{"compound": "F6RhSr", "space_group": "R-3m", "system": "H_i^{0}, calculated in a cell of 24 atoms", "method": "rev-vdW-DF2", "density of states within about 0.4 eV of the Fermi energy [states/eV per atom]": 0.603, "spin polarization P close to the Fermi level [%]": -40.21, "total magnetic moment per cell [Bohr magnetons]": 2.061, "maximum atom-resolved spin moment [Bohr magnetons]": 0.604}
{"compound": "Ca2In8Sn", "space_group": "Cmmm", "system": "Sr_Ca, sublattice concentration 1/6", "method": "optPBE-vdW", "density of states within about 0.4 eV of the Fermi energy [states/eV per atom]": 0.512}
{"compound": "C3GeSi12", "space_group": "P1", "system": "V_Si^{0} (site 6 of 12), calculated in a cell of 32 atoms", "method": "DFT (r2SCAN)", "density of states within about 0.4 eV of the Fermi energy [states/eV per atom]": 0.123}
{"compound": "AsCuGeS", "space_group": "R3m", "system": "P_As, P doping level: 6.25%", "method": "HISS", "density of states within about 0.4 eV of the Fermi energy [states/eV per atom]": 0.005}
{"compound": "Al2Ir2Mn2TaV", "space_group": "P-4m2", "system": "Mn_V^{0}, calculated in a cell of 32 atoms", "method": "DFT (r2SCAN)", "remark": "doubtful", "density of states within about 0.4 eV of the Fermi energy [states/eV per atom]": 0.189, "spin polarization P close to the Fermi level [%]": 56.62, "total magnetic moment per cell [Bohr magnetons]": 1.98, "maximum atom-resolved spin moment [Bohr magnetons]": 3.338}
{"compound": "BiLa2O2", "space_group": "I4/mmm", "system": "N_O, sublattice concentration 1/10", "method": "DFT (r2SCAN)", "density of states within about 0.4 eV of the Fermi energy [states/eV per atom]": 0.167}
{"compound": "AgCl4Cu2", "space_group": "P-42m", "method": "vdW-DF", "density of states within about 0.4 eV of the Fermi energy [states/eV per atom]": 1.243}
{"compound": "Ba3Cu2O6", "space_group": "I4/mmm", "method": "DFT (r2SCAN)", "density of states within about 0.4 eV of the Fermi energy [states/eV per atom]": 0.623}
{"compound": "alpha-Ti", "space_group": "P63/mmc", "system": "Al substituting for Ti, 1 in 36", "method": "r²SCAN+SOC", "density of states within about 0.4 eV of the Fermi energy [states/eV per atom]": 1.105}
{"compound": "InPtRh2", "space_group": "I4/mmm", "system": "Zn_In, sublattice concentration 1/8", "method": "r²SCAN+rVV10+SOC", "density of states within about 0.4 eV of the Fermi energy [states/eV per atom]": 0.994}
{"compound": "ordered MoVS3.5Se0.5", "space_group": "P3m1", "method": "r²SCAN+rVV10", "density of states within about 0.4 eV of the Fermi energy [states/eV per atom]": 0.158, "spin polarization P close to the Fermi level [%]": -54.40, "maximum atom-resolved spin moment [Bohr magnetons]": 0.949}
{"compound": "YAu2", "space_group": "I4/mmm", "method": "DFT-PBEsol", "density of states within about 0.4 eV of the Fermi energy [states/eV per atom]": 0.360}
{"compound": "L10 IrV", "space_group": "P4/mmm", "system": "Mo_Ir, sublattice concentration 1/16", "method": "DFT-PBEsol", "density of states within about 0.4 eV of the Fermi energy [states/eV per atom]": 1.003}
{"compound": "NSi3Ti5", "space_group": "P63/mcm", "method": "DFT (LDA)", "density of states within about 0.4 eV of the Fermi energy [states/eV per atom]": 0.555}
{"compound": "Al11Cu5", "space_group": "P4mm", "system": "Cd_Al (site 7 of 7), Cd doping level: 9.09%", "method": "DFT-PBEsol", "density of states within about 0.4 eV of the Fermi energy [states/eV per atom]": 0.342}
{"compound": "Li2IrBr6", "space_group": "P-31m", "method": "LAK", "density of states within about 0.4 eV of the Fermi energy [states/eV per atom]": 0.326, "spin polarization P close to the Fermi level [%]": -58.07, "maximum atom-resolved spin moment [Bohr magnetons]": 0.671}